Simulation summary

Compound; Space group; System; Theory; Remark; Result
(101̄0) Zr₆PdSe₂ surface; P6̄2m; 12.9 Å film; HSE06; -; density of states within about 0.2 eV of the Fermi energy 0.687 states/eV per atom
(110) Sc₂CuS surface; Cmcm; 10.5 Å film; MS-B86bl; -; density of states within about 0.2 eV of the Fermi energy 0.695 states/eV per atom
(101) Ba₄AsP surface; P4/mmm; 17.6 Å film; r2SCAN+D3(BJ); -; density of states within about 0.2 eV of the Fermi energy 0.599 states/eV per atom
CaAuAl; P-62m; (10-10) surface, 18.5 Å film; LDA; -; density of states within about 0.2 eV of the Fermi energy 0.527 states/eV per atom
WTi₂VC₄; -; (11-20) film, about 8 Å thick, with Ta for the outermost Ti; LDA; -; density of states within about 0.2 eV of the Fermi energy 0.501 states/eV per atom
(101̄0) ScPdGa surface; P6̄2m; 6.3 Å film; PBEsol; -; density of states within about 0.2 eV of the Fermi energy 1.007 states/eV per atom
(0001) Ca₃Mg₄ surface; P6₃/m; 8.2 Å film; r²SCAN; -; density of states within about 0.2 eV of the Fermi energy 0.818 states/eV per atom
BaRh₂GaAs; I4mm; -; r2SCAN+SOC; -; density of states within about 0.2 eV of the Fermi energy 0.266 states/eV per atom
(001) HfMoGe surface; Pnma; 12.4 Å film; PBEsol; -; density of states within about 0.2 eV of the Fermi energy 0.518 states/eV per atom
PtAl3; Pnma; (100) surface, 6.8 Å film; PBEsol; -; density of states within about 0.2 eV of the Fermi energy 0.196 states/eV per atom
La2ZnSi; P21/m; (010) surface, 4.1 Å film; r2SCAN+SOC; -; density of states within about 0.2 eV of the Fermi energy 0.872 states/eV per atom
(110) ZrPd₂In surface; P4/mmm; 4.8 Å film; LDA (VWN); -; density of states within about 0.2 eV of the Fermi energy 0.891 states/eV per atom
Fe₃RhCo₂; P4/mmm; -; HISS; -; "density of states within about 0.2 eV of the Fermi energy 0.165 states/eV per atom; spin polarisation of the electronic states near the Fermi level 18.63 %; highest spin magnetic moment among all atomic sites 3.562 Bohr magnetons"
Ti5V7; P-3m1; (10-10) surface, 12.9 Å film; r²SCAN; -; density of states within about 0.2 eV of the Fermi energy 1.559 states/eV per atom
Cr₃Co; -; (001) film, about 8 Å thick ({110} on the underlying cubic axes), with Ni for the outermost Co; r²SCAN; doubtful; "density of states within about 0.2 eV of the Fermi energy 0.895 states/eV per atom; spin polarisation of the electronic states near the Fermi level 29.11 %; highest spin magnetic moment among all atomic sites 2.893 Bohr magnetons"
SrRuRhP2; I-4m2; -; PBEsol; -; "density of states within about 0.2 eV of the Fermi energy 0.361 states/eV per atom; shear modulus (VRH average) 50.93 GPa; Young's modulus E in the Hill approximation 129.9 GPa; elastic constant C11 242.5 GPa; elastic constant C12 101.4 GPa; elastic constant C13 51.56 GPa"
TaRuRhGe; -; (100) film, about 8 Å thick, with Pt for the outermost Rh; rev-vdW-DF2; -; density of states within about 0.2 eV of the Fermi energy 0.591 states/eV per atom
CaRh2B2; Fddd; -; r2SCAN+SOC; -; density of states within about 0.2 eV of the Fermi energy 0.181 states/eV per atom
CeN; Fm-3m; (110) surface, 8.8 Å film; optPBE-vdW; -; density of states within about 0.2 eV of the Fermi energy 2.544 states/eV per atom
Ca₃AgGa₃Sn₂; P6̄2m; -; r²SCAN; -; density of states within about 0.2 eV of the Fermi energy 0.228 states/eV per atom
(100) Au₂Ag₃Zn₆ surface; C2/m; 18.7 Å film; HSE06; -; density of states within about 0.2 eV of the Fermi energy 0.293 states/eV per atom
(101̄0) ScNiAl surface; P6̄2m; 11.8 Å film; PBEsol; doubtful; density of states within about 0.2 eV of the Fermi energy 0.863 states/eV per atom
(110) Sn₅Te₆ surface; C2/m; 6.2 Å film; PBEsol; -; density of states within about 0.2 eV of the Fermi energy 0.488 states/eV per atom
(010) Rh₆NiAl₅ surface; Cmmm; 6.3 Å film; HSE06; -; "density of states within about 0.2 eV of the Fermi energy 0.246 states/eV per atom; spin polarisation of the electronic states near the Fermi level 6.36 %; highest spin magnetic moment among all atomic sites 1.282 Bohr magnetons"
(0001) Au₂CuZn₄ surface; R3̄m; 13.6 Å film; r2SCAN+SOC; -; density of states within about 0.2 eV of the Fermi energy 0.260 states/eV per atom
Co2Cu5; C2/m; -; vdW-DF-cx; -; "density of states within about 0.2 eV of the Fermi energy 0.676 states/eV per atom; spin polarisation of the electronic states near the Fermi level -50.14 %; highest spin magnetic moment among all atomic sites 1.484 Bohr magnetons"
MgScPd4Sn2; R-3m; (11-20) surface, 9.1 Å film; r²SCAN; -; density of states within about 0.2 eV of the Fermi energy 0.495 states/eV per atom
(001) NiSbTe surface; P2₁3; 12.5 Å film; HSEsol; -; density of states within about 0.2 eV of the Fermi energy 0.334 states/eV per atom
(101) Ru₂PtAl₃ surface; P4/mmm; 5.7 Å film; r2SCAN+SOC; doubtful; density of states within about 0.2 eV of the Fermi energy 0.607 states/eV per atom
Cd₄S₃Se; C2/m; -; LDA; -; density of states within about 0.2 eV of the Fermi energy 0.229 states/eV per atom
Ir2Co; -; (110) film, about 9 Å thick ({100} on the underlying cubic axes); rev-vdW-DF2; -; "density of states within about 0.2 eV of the Fermi energy 1.349 states/eV per atom; spin polarisation of the electronic states near the Fermi level -15.25 %; highest spin magnetic moment among all atomic sites 1.106 Bohr magnetons"
(001) Ti₂Nb₃N₅ surface; C2/m; 19.4 Å film; HSE06; -; density of states within about 0.2 eV of the Fermi energy 0.294 states/eV per atom